With PET-OMAD-S (machine-learned potential), we obtain for Cu3In2Bi in Amm2 a mean atomic volume of 18.9 Å^3/atom.

With PET-OMat-S (machine-learned potential), we obtain for ordered PbSi2.5Ge1.5C2 in R3m (1 GPa) a mean atomic volume of 16.8 Å^3/atom.

With SCAN+rVV10, we obtain for Mg2PbZnS4 in P3m1 a mean atomic volume of 24.0 Å^3/atom.

With PET-OMat-S (machine-learned potential), we obtain for CaRhPdGe2 in I-4m2 a mean atomic volume of 18.7 Å^3/atom.

Calculations on In3GaAs3P in P4/mmm (+2.4% biaxial strain in the (001) plane) with r²SCAN yield a mean atomic volume of 22.3 Å^3/atom.

With HSE06, we obtain for Sr3Pd7Cu2 in R-3m (2.5 GPa) a mean atomic volume of 18.6 Å^3/atom.

Calculations on Ru6In5P in Immm with GGA-PBEsol yield a mean atomic volume of 15.5 Å^3/atom.

With r²SCAN, we obtain for Ti6ZnGa in Pm-3 (ε_biax = +3% in the (001) plane) a mean atomic volume of 16.8 Å^3/atom.

Calculations on Co2AlCu in P4mm with GGA-PBEsol yield a mean atomic volume of 11.4 Å^3/atom.

With PET-OMAD-S (machine-learned potential), we obtain for NbTa2Ge2Si4 in Fmm2 a mean atomic volume of 14.9 Å^3/atom.

With PET-OMAD-S (machine-learned potential), we obtain for chalcopyrite ZnSnP2 in I-42d (ε_biax = +2% in the (110) plane) a mean atomic volume of 22.9 Å^3/atom.

Calculations on YCoAl2 in Cmcm with GGA-PBEsol yield a mean atomic volume of 17.2 Å^3/atom.

With mBEEF, we obtain for PbCdSn4S6 in P2/m (at 6 GPa) a mean atomic volume of 22.4 Å^3/atom.

Calculations on Cd2SiGeO6 in R-3 (R-3 order with 0% unlike pairs) with GGA-PBEsol yield a mean atomic volume of 10.9 Å^3/atom.

With MACE-MPA-0 (machine-learned potential), we obtain for V6CSb in R-3 a mean atomic volume of 13.4 Å^3/atom.

With PET-MAD-S 1.6 (machine-learned potential), we obtain for Sc5GaN6 in C2/m (ε_biax = +1% in the (001) plane) a mean atomic volume of 11.2 Å^3/atom.

With r²SCAN, we obtain for K2NiF4-type Rb2ZnF4 in I4/mmm a mean atomic volume of 16.7 Å^3/atom.

With PET-OMAD-S (machine-learned potential), we obtain for Si4CSn2Ge in P1 (33% unlike-species pairs, Cm ordering) a mean atomic volume of 20.1 Å^3/atom.

Calculations on IrPtRh4Ni2Al8 in Imm2 (uniaxially strained by -3% along [001]) with GGA-PBEsol yield a mean atomic volume of 13.2 Å^3/atom.

Calculations on Pt3Pd2In in Fddd (at 10 GPa) with r²SCAN yield a mean atomic volume of 15.1 Å^3/atom.

With GGA-PBEsol, we obtain for Sr2Au6In in Fm-3m (0.5 GPa) a mean atomic volume of 23.0 Å^3/atom.

With PET-MAD-S 1.6 (machine-learned potential), we obtain for AgCu3 in C2/m (ε_biax = +2.4% in the (001) plane) a mean atomic volume of 13.2 Å^3/atom.

Calculations on MnAg2 in C2/m with r²SCAN yield a mean atomic volume of 16.8 Å^3/atom.

With r²SCAN, we obtain for Zr2MgN in Cmcm a mean atomic volume of 17.5 Å^3/atom.

With PET-MAD-S 1.6 (machine-learned potential), we obtain for ordered Zn0.5Hg0.5S0.25Se0.75 in P3m1 (ε_biax = +0.8% in the (0001) plane) a mean atomic volume of 25.5 Å^3/atom.

With r²SCAN, we obtain for CuHfN2 in I41/amd a mean atomic volume of 11.3 Å^3/atom.

Calculations on Nb5Mo4 in P-3m1 with AM05 yield a mean atomic volume of 16.3 Å^3/atom.

Calculations on SrAu2GeS2Se2 in P1 with SevenNet-0 (machine-learned potential) (remark: doubtful: it relaxed to a cell whose proportions differ from the given one's by over 8%) yield a mean atomic volume of 30.8 Å^3/atom.

Calculations on Ruddlesden-Popper Ca3Ti2O7 (10 GPa) with rigid-ion Morse (force field) yield a mean atomic volume of 11.3 Å^3/atom.

Calculations on ordered GaSe0.5S0.5 in P-3m1 with rev-vdW-DF2 yield a mean atomic volume of 23.4 Å^3/atom.

Calculations on NbRu7 in Fm-3m with GFN1-xTB (tight binding) yield a mean atomic volume of 14.3 Å^3/atom.

Calculations on TaTiCo2 in P4/mmm (-4.5% uniaxial strain along [001]) with EAM (force field) yield a mean atomic volume of 14.1 Å^3/atom.